Within PBE+D3(BJ), AlB5N6 (space group P-62m) (+3% biaxial strain in the (0001) plane) is found to have an a-axis lattice constant of 4.664 Å, a unit-cell edge length c of 6.360 Å, a calculated density of 2.288 g/cm³, a mean NN distance of 1.530 Å, a minimum first-shell distance around B of 1.453 Å and a maximum distance from B to its first-shell neighbors of 1.567 Å.